Task: estimate the r²SCAN+rVV10 result for PaSnBr6 (No. 12).
Answer: exfoliation energy 11.8 meV/Å², exfoliation energy 72 meV/atom and layer ionisation energy 5.35 eV

Q: What does r²SCAN+rVV10 give for VSb3Se8 (No. 166)?
A: The exfoliation energy is 18.1 meV/Å², the exfoliation energy is 75 meV/atom, the layer states at Fermi level is 0.24 per eV per atom, the layer work function is 5.58 eV and the layer net moment is 1.98 μB per formula unit.

Q: What does r²SCAN+rVV10 give for C6H14Ge3N2O6 (No. 18)?
A: The exfoliation energy is 12.0 meV/Å², the exfoliation energy is 8 meV/atom, the layer ionisation energy is 4.76 eV and the layer electron affinity is 0.43 eV.

Task: estimate the r²SCAN+U+rVV10 result for MnIn2Cl2F2 (No. 12).
Answer: exfoliation energy 16.8 meV/Å², exfoliation energy 54 meV/atom, layer ionisation energy 5.94 eV and layer electron affinity 3.07 eV

Task: estimate the r²SCAN+rVV10 result for SnTeSe4 (No. 12).
Answer: exfoliation energy 18.3 meV/Å², exfoliation energy 80 meV/atom and layer ionisation energy 5.71 eV

Q: What does r²SCAN+rVV10 give for CrPSeS3 (C2/m)?
A: The exfoliation energy is 16.6 meV/Å², the exfoliation energy is 57 meV/atom, the layer ionisation energy is 6.27 eV, the layer electron affinity is 4.65 eV and the layer thickness between outermost nuclei is 3.68 Å.

Task: estimate the r²SCAN+rVV10 result for MnCrTe4 (P2/m).
Answer: exfoliation energy 24.4 meV/Å², exfoliation energy 108 meV/atom, exfoliation energy without relaxing the layer 31.6 meV/Å², layer states at Fermi level 0.27 per eV per atom and layer work function 5.26 eV

Task: estimate the r²SCAN+rVV10 result for Mn2SnS6 (No. 12).
Answer: exfoliation energy 18.2 meV/Å², exfoliation energy 63 meV/atom and layer ionisation energy 6.47 eV